Calculated properties

hybrid DFT (HSE06) predicts that Mn substituting for Ni (14-fold site) in ScNi5Al4 in P4/mmm (1 in 20) has a density of states within about 0.4 eV of the Fermi level of 0.324 states/eV per atom.

DFT (r2SCAN) gives orthorhombic Sn2Pt3 in Cmcm a density of states within about 0.4 eV of the Fermi level of 0.371 states/eV per atom.

DFT (r2SCAN) predicts that W_Mo^× in tetragonal MoWNb2 in P4/mmm (32-atom cell) has a density of states within about 0.4 eV of the Fermi level of 0.659 states/eV per atom.

DFT (PBEsol) gives La_Am in rhombohedral AmSb in R-3m (1 in 14) (remark: doubtful) a density of states within about 0.4 eV of the Fermi level of 2.183 states/eV per atom.

DFT (PBEsol) predicts that Mo_Ta in orthorhombic FeTaAs in Pnma (1 in 8) has a density of states within about 0.4 eV of the Fermi level of 0.606 states/eV per atom.

optB86b-vdW gives orthorhombic Sn3Si2 in Imma a density of states within about 0.4 eV of the Fermi level of 0.124 states/eV per atom.

DFT (r2SCAN) gives orthorhombic AlPtCo5W in Amm2 a density of states within about 0.4 eV of the Fermi level of 0.815 states/eV per atom, a spin polarisation near the Fermi level of -32.33 % and a largest spin moment on one atom of 1.709 μB.

DFT (PBEsol) predicts that Mn_Ni in tetragonal NiNa2KO2 in I4/mmm (1 in 5) has a density of states within about 0.4 eV of the Fermi level of 0.387 states/eV per atom, a spin polarisation near the Fermi level of -94.63 % and a net spin moment of the cell of 8 μB.

rMS-RPBEl gives hexagonal UB2 in P6/mmm a density of states within about 0.4 eV of the Fermi level of 0.962 states/eV per atom.

DFT (PBEsol) gives Sb substituting for Ge in Cu2GeS2Se in Imm2 (1 in 5) a density of states within about 0.4 eV of the Fermi level of 0.218 states/eV per atom.

DFT (PBEsol) gives Pd_Ni in monoclinic Zn2NiSc3 in C2/m (1 in 4) a density of states within about 0.4 eV of the Fermi level of 0.753 states/eV per atom.

mBEEF predicts that Hf substituting for Zr in ZrNi2Si2 in P4/nmm (1 in 8) has a density of states within about 0.4 eV of the Fermi level of 0.454 states/eV per atom.